hexagonal TaIrCo(10$\bar{1}$0) surface (No. 194), 14.6 Å thin film | HISS+SOC (remark: doubtful: it includes the strain energy of another functional's geometry) | surface energy γ 2.8 J/m²
hexagonal ditantalum nitride (No. 162), Cr dopant on a Ta site, substituted fraction x = 1/18 | GGA-PBEsol | electronic density of states near the Fermi level (within about 0.4 eV) 0.435 states/eV per atom | spin polarization near E$_{F}$ 4.44 % | total magnetic moment per cell 0.707 μB | highest spin magnetic moment among all atomic sites 0.640 μB
orthorhombic Ga$_{3}$N$_{2}$P(100) surface (No. 44), 10.2 Å thin film | LDA | electron affinity χ 4.3 eV
monoclinic Fe$_{5}$Rh (No. 12) | GGA-PBEsol | enthalpy of formation 0.0 eV per atom
rhombohedral Ti$_{4}$Co$_{3}$Pd(11$\bar{2}$0) surface (No. 166), 8.5 Å thin film | r²SCAN (remark: doubtful) | electronic density of states near the Fermi level (within about 0.2 eV) 0.832 states/eV per atom | spin polarization near E$_{F}$ 5.82 % | highest spin magnetic moment among all atomic sites 1.538 μB
orthorhombic WMoSSe$_{3}$ (No. 26), sheet, 1-layer | r²SCAN (remark: doubtful) | ionization energy 5.7 eV
BaSr4Au2O8 (I4/mmm) | LDA (remark: doubtful: it includes the strain energy of another functional's geometry) | enthalpy of formation -2.4 eV per atom
monoclinic NbMo$_{2}$S$_{5}$Se (No. 8), sheet, 2 monolayers | N12 | electronic density of states near the Fermi level (within about 0.2 eV) 0.345 states/eV per atom
CdI2-type nickel dioxide, Mg dopant on a Ni site, substituted fraction x = 1/9 | r²SCAN+D3(BJ) | cell parameter a 2.807 Å | unit-cell edge length c 4.201 Å | avg. dopant–NN distance (6 neighbors) 1.999 Å | change in average atomic volume -2.029 %
rhombohedral Mg$_{4}$Ag$_{3}$Sn(11$\bar{2}$0) surface (No. 166), 7.1 Å thin film | LDA (remark: doubtful: it includes the strain energy of another functional's geometry) | surface energy γ 0.9 J/m²
L12 TaRh$_{3}$, Mo dopant on a Rh site, substituted fraction x = 1/24 | r²SCAN+SOC | ΔE$_{sub}$ 1.2 eV
tetragonal Ta$_{2}$NbGa$_{2}$(100) surface (No. 127), 10.3 Å thin film | LDA | workfunction 4.6 eV